Within r2SCAN, the N interstitial (N_i) in C1 Nb1 (Fm-3m, No. 225) (alternative low-energy site, N kicks out a host C atom and occupies its site, coordinated by 6 Nb and 1 C, 0.21 Å from the nearest ideal C position, with host C displaced off-lattice) is found to have a closest N-Nb contact of 2.20 Å and a closest N-C contact of 2.51 Å.